We ran MS2 on B2 CoGa(110) surface (Pm-3m) (6.1 Å thick layer) and found that its D(E) averaged from about 0.2 eV below to about 0.2 eV above E_F is 0.755 states/eV per atom. When ScInN2 (C2/m) is calculated with PBEsol, the cell length a is 10.70 Å, the lattice constant b is 3.236 Å, the length of lattice vector c is 5.573 Å, the volumetric mass density is 6.546 g/cm3, the ⟨d_NN⟩ is 2.255 Å and the cell angle beta (conventional cell) is 99.21 deg. When a neutral As-on-In antisite (site 1 of 6) in In6PAs3Sb2 (P3m1) (36-atom cell) is calculated with r2SCAN, the D(E) averaged from about 0.4 eV below to about 0.4 eV above E_F is 0.431 states/eV per atom. We ran PBE+D3 on a (0001) film of CdSnO3 (about 15 Å thick (on the ordered crystal's own axes), with Mg for the outermost Cd) and found that its calculated energy gap is 1.8 eV.